Computed values

PW91 gives GaAl3PSbAs2 in Amm2 (remark: doubtful: it includes the strain energy of another functional's geometry) an enthalpy of mixing ΔH_mix from the Amm2 end members GaAl3PSb3 and GaAl3PAs3 of 18.11 meV per atom.